{"compound": "Pd2Pt", "space_group": "Cmcm, orthorhombic", "system": "same cell size and shape as PtNi2", "method": "r2SCAN meta-GGA", "⟨d_NN⟩ [Å]": 2.567, "average distance from the Pd site to its 12 nearest neighbors [Å]": 2.590}
{"compound": "MnGe2I6", "space_group": "C2/m, monoclinic", "system": "same cell size and shape as MgGe2I6", "method": "r2SCAN+rVV10", "⟨d_NN⟩ [Å]": 2.945, "average distance from the Mn site to its 6 nearest neighbors [Å]": 2.915}
{"compound": "Ni6InSb", "space_group": "P-6m2", "system": "on the lattice of Pd6InSb", "method": "r2SCAN meta-GGA", "⟨d_NN⟩ [Å]": 2.645, "average distance from the Ni site to its 12 nearest neighbors [Å]": 2.819}
{"compound": "Mn2TiCrTa2", "space_group": "C2/m, monoclinic", "system": "same cell size and shape as Ta2CrMn2Co", "method": "r2SCAN meta-GGA", "⟨d_NN⟩ [Å]": 2.484, "average distance from the Ti site to its 12 nearest neighbors [Å]": 2.603}
{"compound": "RuV3", "space_group": "Cmcm, orthorhombic", "system": "same cell size and shape as Ti3Ru", "method": "r2SCAN meta-GGA", "⟨d_NN⟩ [Å]": 2.689, "average distance from the V site to its 14 nearest neighbors [Å]": 2.904}
{"compound": "delta′-dititanium nitride", "space_group": "I4_1/amd, tetragonal", "system": "(100) in-plane biaxial strain of -3%, no out-of-plane cell relaxation", "method": "r2SCAN meta-GGA", "⟨d_NN⟩ [Å]": 2.010, "shortest N–X distance (X in the first shell) [Å]": 2.007, "distance from nitrogen to the furthest atom in its first coordination sphere [Å]": 2.068}
{"compound": "MgPd2Cd3", "space_group": "P6/mmm", "system": "on the lattice of MgPd2Zn3", "method": "r2SCAN meta-GGA", "⟨d_NN⟩ [Å]": 2.625, "average distance from the Cd site to its 8 nearest neighbors [Å]": 2.569}
{"compound": "rock salt sodium fluoride", "system": "(111) in-plane biaxial strain of +3%, no out-of-plane cell relaxation", "method": "r2SCAN meta-GGA", "⟨d_NN⟩ [Å]": 2.337, "shortest F–X distance (X in the first shell) [Å]": 2.337, "distance from fluorine to the furthest atom in its first coordination sphere [Å]": 2.337}
{"compound": "Au3Ca2", "space_group": "P-3m1, trigonal", "system": "same cell size and shape as Ca2Cu3", "method": "r2SCAN meta-GGA", "⟨d_NN⟩ [Å]": 2.731, "mean distance between the Au site and its first-shell neighbors [Å]": 3.016}
{"compound": "SnCr2MgO6", "space_group": "R3, rhombohedral", "system": "same cell size and shape as MnCr2SnO6", "method": "r2SCAN meta-GGA", "⟨d_NN⟩ [Å]": 2.006, "average distance from the Mg site to its 6 nearest neighbors [Å]": 2.120}
{"compound": "Li2Rb3I5", "space_group": "Imm2, orthorhombic", "system": "same cell size and shape as Cs3Li2I5", "method": "r2SCAN meta-GGA", "⟨d_NN⟩ [Å]": 3.244, "average distance from the Rb site to its 8 nearest neighbors [Å]": 3.987}
{"compound": "KSnSb", "space_group": "P3m1", "system": "on the lattice of RbSnSb", "method": "r2SCAN meta-GGA", "⟨d_NN⟩ [Å]": 3.175, "average distance from the K site to its 6 nearest neighbors [Å]": 3.729}